We ran r²SCAN+rVV10 on the etch step (*Ge)3GeF + HF(g) + H2O(g) → (*Ge)2GeF2 + *GeH + H2O(g) (HF breaking the Ge-Ge back bond, with H2O as the proton's relay) on Ge(111), with one H on each top Ge atom (1.25 nm² cell) and found that its ΔE_ZPE, adsorbed reactant to TS is -0.12 eV, its zero-point correction to the barrier measured from the separated reactants is 0.04 eV, its ΔZPE for co-adsorption of both molecules prior to reaction is 0.16 eV and its zero-point energy correction to the reaction energy from separated reactants to separated products is 0.01 eV. When the reaction O-H* + O-GaMe2* → (O)2GaMe* + CH4 (later ligand exchange; following O-H* + GaMe3 → O-GaMe2* + CH4; the grafted Ga is bonded to one O and one OH of the surface) on hydroxylated bixbyite In2O3(111) surface with a bridging OH density of 3.4 nm⁻² (cell cross-section 1.78 nm² parallel to the surface) is calculated with r²SCAN+rVV10, the zero-point energy difference between transition state and initial state is -0.12 eV.